First-principles data

LDA run on B2 Cu2 S3 Se1 [Pc, no. 7] finished: calculated E_gap = 1.65 eV
PBEsol run on MgZrIn [P4/nmm] finished: electronic density of states near the Fermi level (within about 0.2 eV) = 0.646 states/eV per atom
r2SCAN run on O2 V1 [C2/m, no. 12], lattice parameters set to MnO₂ values finished: average nearest-neighbor distance = 1.849 Å, avg. NN distance at the V site (6 neighbors) = 1.896 Å
optB88-vdW run on Ag3Zn2F7 [I4/mmm], at 8 GPa finished: hole effective mass m_h* harmonically averaged over directions = 4.015 m₀
SevenNet-0 (machine-learned potential) run on Cr2Cu3Ge [P63/mmc] (remark: not the ground state) finished: mean atomic volume = 13.1 A^3/atom
optPBE-vdW run on Ba1 O3 Zr1 [I4/mcm, no. 140], shear strain of +2.25% between the [100] and [001] directions (remark: doubtful) finished: hole effective mass m_h* harmonically averaged over directions = 1.634 m₀
HSE06+D3 run on W2TiS5Te [Cm] finished: avg. NN distance at the Ti site (4 neighbors) = 2.381 Å
OFR2 run on TaAl2 [P6422] finished: calculated E_gap = 0.00 eV